DFT results

At the DFT-r2SCAN level, amorphous Mn47P24Sc15Co14 (remark: a learned potential made the glass; this method failed its lab check) shows a vibrational thermal conductivity at room temperature of 0.69 W m⁻¹ K⁻¹.